{"compound": "Ru10SiGe", "space_group": "C2/m", "method": "LAK", "remark": "doubtful: it includes the strain energy of another functional's geometry", "ΔE_mix vs. Cmmm Ru5Ge and Cmmm Ru5Si [meV/atom]": 2.088}